crystal  symmetry  case  measured  functional  electron affinity [eV]
(010)-oriented beta-LiAsSe₂ surface  -  13.5 Å thick film  -  PBE  4.53
(112̄0)-oriented Cd₂SeTe surface  #160  4.5 Å thick film  -  HSE06@PBE  3.32
(112̄0)-oriented AlBN₂ surface  #156  7.1 Å thick film  -  PBEsol  2.55
(0001)-oriented beta-Si₃N₄ surface  -  4.4 Å thick film  Si3N4 (amorphous): electron affinity = 2.1 eV  LDA  4.98
4H-GaSe  -  atomically thin sheet, 1L nanosheet  GaSe (phase not stated): electron affinity = 3.35 eV  r2SCAN+rVV10  3.53
(110)-oriented tetragonal SiS₂ surface  #122  11.4 Å thick film  -  PBEsol  4.32
2H-WTe₂  -  atomically thin sheet, N = 4 layers  -  LDA  3.83
(112̄0)-oriented wurtzite InN surface  -  7.1 Å thick film  InN (P63mc): electron affinity = 5.8 eV  PBEsol  4.88
(112̄0)-oriented ZnCdS₂ surface  #156  5.9 Å thick film  -  PBE  3.92
(010)-oriented Nb₂O₅ surface  #59  12.9 Å thick film  Nb2O5 (phase not stated): electron affinity = 4.25 eV  PBEsol  4.58
NaC  I41/acd  (110) surface, 9.5 Å film  -  PBEsol  1.64
(112̄0)-oriented GaInNAs surface  #160  7.2 Å thick film  -  LDA  4.52